Sr2SbBr, (001) slab, around 10 Å thick, {100} surface in the parent cubic setting by GGA-PBEsol → ionization potential (IP) 3.8 eV
Cu2SnCl6, atomically thin sheet by HSE12s → ionization potential (IP) 7.4 eV
Al5As3Sb2 (Cm), (010) face, thickness t = 6.2 Å by HSEsol → ionization potential (IP) 5.6 eV
Cs2HfCl4Br2 (C2/m), (100) face, thickness t = 12.7 Å by HISS+SOC → ionization potential (IP) 7.3 eV
AcHO2 (P21), (100) face, thickness t = 12.7 Å by optB86b-vdW → ionization potential (IP) 4.6 eV
NiWO4 (nickel(II) tungstate) (P2/c), (110) face, thickness t = 7.1 Å by LDA+U (remark: not the ground state) → ionization potential (IP) 7.8 eV
Cs2MgSnTe4 (I-42m), (100) face, thickness t = 4.5 Å by HSE → ionization potential (IP) 5.7 eV
Ge9C (Imm2), (100) face, thickness t = 3.8 Å by HSE → ionization potential (IP) 5.3 eV
LiBa2AgP2 (P-6m2), (11-20) face, thickness t = 6.7 Å by HSE → ionization potential (IP) 3.1 eV
HBiSe2O6 (Cc), atomically thin sheet, layer number N = 1 by SCAN+rVV10 (remark: doubtful) → ionization potential (IP) 6.5 eV
NaCoNi2O6 (C2/m), (010) face, thickness t = 12.5 Å by HSE12s → ionization potential (IP) 7.4 eV
UO3 (uranyl oxide) (P212121), (100) face, thickness t = 13.0 Å by HISS → ionization potential (IP) 8.6 eV
Ba2MgS2I2 (I4/mmm), (100) face, thickness t = 5.0 Å by HISS → ionization potential (IP) 6.6 eV
Cu2GeS3 (copper germanium sulphide) (Fdd2), (010) face, thickness t = 11.2 Å by HSE → ionization potential (IP) 5.8 eV
AgZnPO4 (silver zinc phosphate) (I-4), (100) face, thickness t = 7.7 Å by DFT-LDA → ionization potential (IP) 7.2 eV
Cu2GeSeTe2 (Imm2), (100) surface, 6.4 Å film by HSE → ionization potential (IP) 5.1 eV
HRhS2 (Pmn21), atomically thin sheet, thickness of 2 layers by DFT-LDA → ionization potential (IP) 5.4 eV
Cs2LiIrBr6 (P-3m1), (11-20) face, thickness t = 7.4 Å by DFT-LDA → ionization potential (IP) 5.3 eV
MgZn2S2Se (Imm2), (100) surface, 11.7 Å film by r²SCAN → ionization potential (IP) 6.2 eV
YTaO4 (yttrium orthotantalate) (I41md), (110) face, thickness t = 4.9 Å by HSE → ionization potential (IP) 8.7 eV
CoPTe (P213), (001) face, thickness t = 11.5 Å by mTASK → ionization potential (IP) 4.6 eV
chalcopyrite zinc germanium dinitride, (110) face, thickness t = 4.8 Å by GGA-PBEsol → ionization potential (IP) 5.8 eV
ScSbSe2Te, atomically thin sheet by r²SCAN (remark: doubtful) → ionization potential (IP) 5.0 eV
CdHg2Se2Te (Cmc21), (110) face, thickness t = 13.2 Å by GGA-PBEsol → ionization potential (IP) 5.3 eV
Sn2HfF8 (C2/m), atomically thin sheet, thickness of 2 layers by r2SCAN+rVV10 → ionization potential (IP) 6.8 eV
Li4OBr2 (I4/mmm), (100) surface, 7.8 Å film by rMS-RPBEl → ionization potential (IP) 5.7 eV
Zn2SeTe (Cm), (010) face, thickness t = 6.2 Å by r²SCAN → ionization potential (IP) 5.7 eV
MgCd4O5, (001) slab, thickness of about 9 Å, with substitution of the outermost Cd by Ca by r²SCAN → ionization potential (IP) 4.0 eV
Sc2S2Te (Immm), (010) face, thickness t = 12.6 Å by EV93 → ionization potential (IP) 5.1 eV
MgCdS2 (R3m), (11-20) face, thickness t = 6.1 Å by r²SCAN → ionization potential (IP) 6.2 eV
La2AgP2O (C2/m), (110) surface, 8.0 Å film by HSE → ionization potential (IP) 3.5 eV
MgCu2GeSe4 (I-42m), (100) face, thickness t = 11.4 Å by HISS → ionization potential (IP) 6.9 eV